Sc2GaC in R3m
functional: DFT-LDA
energy of formation: -0.57 eV per atom

RhCu2Ag2 in C2/m
functional: DFT (PBEsol)
energy of formation: 0.17 eV per atom

Cu2In in C2/c
functional: PET-OMat-S (machine-learned potential)
energy of formation: 0.06 eV per atom
observed: Cu2In (η, P63/mmc): formation enthalpy = -24 kJ/mol

WNi6Sn in P4/mmm
functional: PET-OMat-S (machine-learned potential)
energy of formation: -0.11 eV per atom

BiGaO3 in Cm
functional: DFT (PBEsol)
energy of formation: -1.59 eV per atom

LiAgIn2Se2S2 in C2
functional: AM05
energy of formation: -0.66 eV per atom

BaSr3Zn4In4 in Pm
functional: r²SCAN+SOC
energy of formation: -0.43 eV per atom

Fr2CsK3Br6 in C2/m
functional: PET-MAD-S 1.6+D3(BJ) (machine-learned potential)
energy of formation: -2.11 eV per atom

Mg2AgAlTe4 in I-42m
functional: r2SCAN meta-GGA
energy of formation: -0.75 eV per atom

GaAsO4 in Cmmm
functional: DFT-LDA
energy of formation: -1.68 eV per atom
observed: GaAsO4 (P3121): formation enthalpy = -240.6 kcal/mol (298 K)

GeSnS2Te2 in P3m1
functional: r2SCAN meta-GGA
remark: doubtful: it includes the strain energy of another functional's geometry
energy of formation: -0.20 eV per atom

LaTi2Al4 in I4/mmm
functional: TPSS
energy of formation: -0.36 eV per atom

Mg3CaO4 in Cmmm
functional: r2SCAN meta-GGA
energy of formation: -2.94 eV per atom

Au8Mn3Cu in C2/m
functional: SevenNet-0 (machine-learned potential)
energy of formation: -0.09 eV per atom

RuIrGeSi in Cmmm
functional: HSE06 hybrid DFT
energy of formation: -0.45 eV per atom

SrCd4Se2S3 in Immm
functional: r²SCAN+rVV10+SOC
energy of formation: -1.04 eV per atom

Hf2SiAs3 in P-4m2
functional: SevenNet-0 (machine-learned potential)
energy of formation: -0.74 eV per atom

LuIr4Au in F-43m
functional: HSE06 hybrid DFT
energy of formation: -0.23 eV per atom

Cd3ZnSe3Te in Pm
functional: r2SCAN meta-GGA
energy of formation: -0.72 eV per atom

Ta2W in I4/mmm
functional: PET-OMAD-S (machine-learned potential)
energy of formation: -0.08 eV per atom

HgSiTe in Pmn21
functional: HSE06 hybrid DFT
energy of formation: 0.18 eV per atom

ordered Cd0.6Hg0.4Te in R3m
functional: optB88-vdW
remark: doubtful: it includes the strain energy of another functional's geometry
energy of formation: -0.27 eV per atom

MgLu3N in Pm-3m
functional: r2SCAN meta-GGA
energy of formation: -0.84 eV per atom

In3AlGa3SbAs6 in Cm
functional: HSE06 hybrid DFT
energy of formation: -0.38 eV per atom